| Crystal | Symmetry | Case | Method | Total magnetic moment per atom [μB/atom] |
|---|---|---|---|---|
| MnCdNi2 | I4/mmm, No. 139 | - | HSE12s | 0.00 |
| hexagonal Laves phase Mn2Co3Ge | - | (11-20)-plane biaxial strain: -0.5% | DFT (r2SCAN) | 2.14 |